Simulation summary

| Formula | Space group | Case | Theory | Remark | Result |
|---|---|---|---|---|---|
| YGaCO | R-3m, no. 166 | on the lattice of YAlCO | HSE06 | - | calculated band gap 1.61 eV |
| Pb₂SnS₂Te | I4/mmm, no. 139 | - | PET-MAD-S 1.6 (machine-learned potential) | without LO-TO splitting | ω_max(Γ) 173 cm-1 |
| ReAl | Pm-3m, no. 221 | - | PBEsol | - | electronic density of states near the Fermi level (within about 0.2 eV) 1.028 states/eV per atom; Fermi velocity averaged over the Fermi surface 5.691 10⁵ m/s |
| FeB₂ | P6/mmm, no. 191 | - | PBEsol | - | lowest optical-branch frequency at the BZ center (negative for an imaginary mode) 301.5 cm-1 |